Simulation summary

| compound | symmetry | case | functional | result |
|---|---|---|---|---|
| SrZnC2O6 | R-3 | - | SOGGA | directionally averaged hole effective mass (harmonic mean) 2.490 m_0 |
| Ba₄AsTe₃ | Pm-3m | at the lattice parameters of Ba₄AsSe₃ | DFT-PBEsol | theoretical energy gap 0.0 eV |
| RbPbCl3 | I4/mcm | - | DFT-PBEsol | total energy with respect to the R-3c structure -0.27 meV atom⁻¹ |
| Mg₇SnO₈ | R-3m | - | DFT-PBEsol | theoretical direct gap E_g,dir 0.991 eV |